Calculated properties

With r²SCAN+rVV10, we obtain for SiTe6Zn4 (space group P-421m) a density of 5.47 g/cm³, an energy above competing phases of 11 meV/atom and a cohesive energy of 2.82 eV/atom.
Calculations on BIr3Pt (space group P-3m1) with r2SCAN yield a density of 20.00 g/cm³, a cohesive energy of 6.70 eV/atom and a states at Fermi level of 1.113 per eV per atom.
Calculations on InOBr (space group Pmmn) with vdW-DF-cx yield a density of 5.38 g/cm³ and an energy above competing phases of 0 meV/atom.
With r2SCAN, we obtain for F4FrGa (space group I41/a) a density of 4.74 g/cm³ and an energy above competing phases of 75 meV/atom.
With r2SCAN, we obtain for Tb2ThAl6 (space group I41/amd) a density of 6.33 g/cm³, an energy above competing phases of 17 meV/atom and a states at Fermi level of 0.37 per eV per atom.
With r²SCAN+rVV10, we obtain for alpha-GeTe (space group R3m) a density of 6.12 g/cm³, an energy above competing phases of 24 meV/atom and a cohesive energy of 3.33 eV/atom. When it is measured, the density is 6.14 g/cm³ and the cohesive energy is 589 kJ/mol (heats of formation).
With r²SCAN+rVV10, we obtain for LaNiSi (space group P4/nmm) (non-spin-polarized) a density of 6.30 g/cm³, a cohesive energy of 5.38 eV/atom and a states at Fermi level of 0.676 per eV per atom.
With r2SCAN, we obtain for α-potassium heptafluorotantalate a density of 4.18 g/cm³, an energy above competing phases of -32 meV/atom and a cohesive energy of 5.05 eV/atom.
With r²SCAN+rVV10, we obtain for AsGe2Th2 (space group I4/mmm) a density of 9.20 g/cm³, a cohesive energy of 5.82 eV/atom and a states at Fermi level of 0.392 per eV per atom.
With r²SCAN+rVV10, we obtain for CaIrTh (space group F-43m) a density of 9.53 g/cm³, an energy above competing phases of 250 meV/atom, a cohesive energy of 5.84 eV/atom and a states at Fermi level of 1.33 per eV per atom.
Calculations on N2SeTh2 (space group P-3m1) with r2SCAN yield a density of 9.32 g/cm³, an energy above competing phases of -305 meV/atom and a cohesive energy of 7.00 eV/atom. Experimentally, it has a density of 9.43 g/cm³ (Ce2O2S type, X-ray density, X-ray diffraction).
With r²SCAN+rVV10, we obtain for CuK2NbSe4 (space group Fddd) a density of 4.02 g/cm³ and a cohesive energy of 4.03 eV/atom.
With r2SCAN, we obtain for CeILaSi (space group P3m1) a density of 5.44 g/cm³, an energy above competing phases of 56 meV/atom, a cohesive energy of 4.53 eV/atom and a states at Fermi level of 0.50 per eV per atom.
Calculations on IrMgPtSi2 (space group P4/nmm) with PBEsol yield a density of 9.75 g/cm³ and a states at Fermi level of 0.33 per eV per atom.
Calculations on α-cesium lead iodide (space group Pm-3m) with r²SCAN+rVV10 yield a density of 4.86 g/cm³, an energy above competing phases of 59 meV/atom and a cohesive energy of 2.79 eV/atom.
With r²SCAN+rVV10, we obtain for HfSSe (space group F-43m) a density of 6.65 g/cm³, an energy above competing phases of 14 meV/atom and a cohesive energy of 5.82 eV/atom.